formula; case; theory; remark; result
V_O–2H complex near the Al₂O₃/Al₀.₂₅Ga₀.₇₅N(0001) interface; a-Al₂O₃/Al₀.₂₅Ga₀.₇₅N(0001) Ga-face, interface 1, 0.8 Å into the a-Al₂O₃; HSE06; "one site in one model; the passivant doesn't stay bonded at the defect"; "net magnetic moment (spin only) in charge state +1 1 μB; largest Hirshfeld atomic magnetic moment, on Ga, in charge state +1 0.36 μB"
Mo on Al's site near the interface of amorphous Al2O3 on monolayer MoS2; 5.0 Å into the amorphous Al2O3 from interface 1, at a site bonded to 4 O; HSE06+D3(BJ); one site in one model; "net magnetic moment (spin only) in charge state +1 2 μB; d(Mo–O), shortest bond of the Mo atom, q = +1 1.791 Å; IAO-based partial atomic charge on Mo at total charge +1 1.64 e; largest Hirshfeld atomic magnetic moment, on Mo, in charge state +1 1.58 μB"
P on Mo's site in free-standing monolayer 2H-MoS2; -; HSE06; such sites, shapes and spins missed their lab check; "M_tot (spin only, q = +1) 2 μB; nearest-neighbour P–S distance in charge state +1 2.17 Å; Bader charge of the P atom in charge state +1 0.92 e; M_tot (spin only, q = 0) 1 μB; nearest-neighbour P–S distance in charge state 0 2.17 Å; Bader charge of the P atom in charge state 0 0.95 e"
an In vacancy near the interface of pseudomorphic In0.5Ga0.5As on InP(001); 8.1 Å into the In0.5Ga0.5As from interface 1, at a site bonded to 4 As; HSE06; "one site in one model; the defect moves or rebonds away from this site"; "net magnetic moment (spin only) in charge state +2 1 μB; d_min(As–As) across the vacancy, q = +2 2.48 Å; largest Hirshfeld atomic magnetic moment, on In, in charge state +2 0.34 μB"